Simulation summary

Q: What does r²SCAN give for neutral V_Mn (next to 8 Mn) in Mn11Si5 (space group Pm-3m, cubic) (32-site supercell)?
A: The mean outward relaxation of the nearest neighbours around the defect is -0.126 Å and the largest atomic shift in the host crystal is 0.126 Å.

Q: What does HSE give for a neutral Fe vacancy in Ba3Fe3Si2TaO14 (space group P321) (46-atom cell) (remark: not the ground state)?
A: The mean outward relaxation of the nearest neighbours around the defect is 0.202 Å and the largest atomic shift in the host crystal is 0.830 Å.

Task: estimate the r²SCAN result for neutral Te_In (site 1 of 2) in La2YIn3Te6 (space group C2/m, monoclinic) (36-site supercell).
Answer: mean outward relaxation of the nearest neighbours around the defect 0.178 Å and largest atomic shift in the host crystal 0.516 Å

Q: What does r²SCAN give for neutral V_Ta (site 4 of 5) in Zr3Ta5C8 (space group Cm, monoclinic) (48-site supercell)?
A: The mean outward relaxation of the nearest neighbours around the defect is 0.091 Å and the largest atomic shift in the host crystal is 0.116 Å.

Q: What does r²SCAN give for neutral V_B in bandylite (H4CuBO4Cl) (44-site supercell)?
A: The mean outward relaxation of the nearest neighbours around the defect is 0.114 Å and the largest atomic shift in the host crystal is 1.246 Å.

Task: estimate the HSE result for neutral V_K (4-fold site) in K6Fe2O5 (space group Cm, monoclinic) (26-site supercell) (remark: doubtful: a label or description may not fit the structure that was computed).
Answer: mean outward relaxation of the nearest neighbours around the defect -0.017 Å

Task: estimate the r²SCAN result for neutral Ir_Y in YIrZn4 (space group F-43m, cubic) (24-site supercell).
Answer: mean outward relaxation of the nearest neighbours around the defect -0.079 Å and largest atomic shift in the host crystal 0.128 Å

Q: What does r²SCAN give for neutral Al_Ga (site 2 of 2) in ordered IrGa0.75Al0.25 (space group P4/mmm, tetragonal) (32-site supercell)?
A: The mean outward relaxation of the nearest neighbours around the defect is -0.009 Å and the largest atomic shift in the host crystal is 0.015 Å.

Task: estimate the r²SCAN result for neutral V_O (next to 2 Zr) in Ba3Zr2TaO9 (space group P-3m1, trigonal) (30-site supercell).
Answer: mean outward relaxation of the nearest neighbours around the defect 0.010 Å and largest atomic shift in the host crystal 0.028 Å

Task: estimate the r²SCAN result for neutral Zn_Al in Mg3ZnAl3Ge2 (space group P31m, trigonal) (27-site supercell).
Answer: mean outward relaxation of the nearest neighbours around the defect -0.013 Å and largest atomic shift in the host crystal 0.044 Å

Task: estimate the r2SCAN+D3(BJ) result for neutral V_Te (site 3 of 6) in BiInSb2Te6 (space group P1, triclinic) (30-site supercell).
Answer: mean outward relaxation of the nearest neighbours around the defect -0.216 Å and largest atomic shift in the host crystal 0.346 Å

Task: estimate the r²SCAN result for a neutral Te-on-Sn antisite (next to 6 Se) in AgSn2TeSe3 (space group R-3m) (28-atom cell).
Answer: mean outward relaxation of the nearest neighbours around the defect 0.011 Å and largest atomic shift in the host crystal 0.126 Å

Task: estimate the r²SCAN result for neutral V_Pt (site 5 of 5) in NbMnPt14 (space group P4/mmm, tetragonal) (32-site supercell).
Answer: mean outward relaxation of the nearest neighbours around the defect -0.060 Å and largest atomic shift in the host crystal 0.085 Å

Task: estimate the r²SCAN result for neutral Cu_Zr in ZrTiMoCu (space group F-43m, cubic) (32-site supercell).
Answer: mean outward relaxation of the nearest neighbours around the defect -0.089 Å and largest atomic shift in the host crystal 0.103 Å

Q: What does GGA-PBEsol give for a neutral Te vacancy (5-fold site) in PuTe2 (space group P4/nmm) (24-atom cell)?
A: The mean outward relaxation of the nearest neighbours around the defect is 0.127 Å and the largest atomic shift in the host crystal is 0.139 Å.

Q: What does r²SCAN give for a neutral vanadium antisite on the Co site in half-Heusler VCoGe (24-site supercell)?
A: The mean outward relaxation of the nearest neighbours around the defect is 0.072 Å and the largest atomic shift in the host crystal is 0.130 Å.

Task: estimate the r²SCAN result for neutral Pd_Mg (site 1 of 3) in Mg2Pd3Sb (space group P-3m1, trigonal) (36-site supercell).
Answer: mean outward relaxation of the nearest neighbours around the defect 0.105 Å and largest atomic shift in the host crystal 0.142 Å

Q: What does r²SCAN give for a neutral Ba-on-Nb antisite in Ba3Nb4O12 (space group Im-3m) (38-atom cell)?
A: The mean outward relaxation of the nearest neighbours around the defect is 0.190 Å and the largest atomic shift in the host crystal is 0.274 Å.

Q: What does r²SCAN give for neutral Pt_Ge (site 2 of 3) in MgY2Pt3Ge4 (space group P-4m2, tetragonal) (30-site supercell)?
A: The mean outward relaxation of the nearest neighbours around the defect is 0.205 Å and the largest atomic shift in the host crystal is 0.222 Å.

Task: estimate the r²SCAN result for neutral Sb_In in ordered In0.5Al0.5P0.5Sb0.5 (space group P3m1, trigonal) (36-site supercell).
Answer: mean outward relaxation of the nearest neighbours around the defect 0.163 Å and largest atomic shift in the host crystal 0.431 Å

Task: estimate the GGA-PBEsol result for neutral V_Ge in LaMnGe (space group P4/nmm, tetragonal) (24-site supercell).
Answer: mean outward relaxation of the nearest neighbours around the defect -0.139 Å and largest atomic shift in the host crystal 0.139 Å

Q: What does r²SCAN give for neutral Mg_Sn (site 1 of 2) in ordered Mg0.5Hg0.5SnSe2 (space group P2/m, monoclinic) (32-site supercell)?
A: The mean outward relaxation of the nearest neighbours around the defect is -0.127 Å and the largest atomic shift in the host crystal is 0.192 Å.

Q: What does r²SCAN give for neutral Sb_Hf in ordered CaHf0.5Zr0.5Sb2 (space group P2/m, monoclinic) (32-site supercell)?
A: The mean outward relaxation of the nearest neighbours around the defect is 0.080 Å and the largest atomic shift in the host crystal is 0.096 Å.

Q: What does r2SCAN+D3(BJ) give for neutral V_Au (site 1 of 2) in AuAsS4 (space group P-1, triclinic) (36-site supercell)?
A: The mean outward relaxation of the nearest neighbours around the defect is -0.562 Å and the largest atomic shift in the host crystal is 2.410 Å.